DFT results

We ran vdW-DF-cx on SnPtS₄ (P2/m) and found that its ΔH_f is -0.6 eV/atom.
We ran GGA-PBE on zinc silicon nitride (P3m1) (remark: doubtful: it includes the strain energy of another functional's geometry) and found that its ΔH_f is -0.4 eV/atom.
When a sheet of TaSnTe4 (P2/m) (1 layer) is calculated with vdW-DF-cx (remark: doubtful: it includes the strain energy of another functional's geometry), the ΔH_f is -0.1 eV/atom.
When CoNi₂Si₆ (P3̄m1) is calculated with GGA-PBE (remark: doubtful: it includes the strain energy of another functional's geometry), the ΔH_f is -0.4 eV/atom.
When pyrite-type palladium diarsenide is calculated with GGA-PBE (remark: doubtful: it includes the strain energy of another functional's geometry), the ΔH_f is -0.3 eV/atom.
We ran GGA-PBE on InGaSbP (Cm) (remark: doubtful: it includes the strain energy of another functional's geometry) and found that its ΔH_f is -0.2 eV/atom.
We ran GGA-PBE on Rb₄PdPtC₄ (C2/m) and found that its ΔH_f is -0.1 eV/atom.
We ran DFT-LDA on In6AlGaN8 (Cm) and found that its ΔH_f is -0.6 eV/atom.